Simulation summary

Q: What does r2SCAN+rVV10 give for non-polar orthorhombic (Pbcn) HfO2 with Sc on 6.25% of the cation sites and compensating vacancies on 1.56% of the O sites (clamped to the polar phase's (001) plane at -2% biaxial strain, in its own lowest orientation, one quasi-random Hf30Sc2O63 cell)?
A: The average Bader charge of Sc is 2.12 e, the average Bader charge of Hf is 2.73 e and the average Bader charge of O is -1.37 e.